Task: estimate the r²SCAN result for cadmium substituting for boron (site 2 of 2) in beta-CaB4O7 (sublattice concentration 1/16).
Answer: net spin moment of the cell 1 μB and largest spin moment on one atom 0.278 μB